Calculated properties

In₃AlO₆ (R32), R3 ordering, 38% unlike pairs | r²SCAN | theoretical band gap 2.17 eV
Hg4SSe2Te (P3m1), on the lattice of Cd4SSe2Te | LDA | theoretical band gap 0.00 eV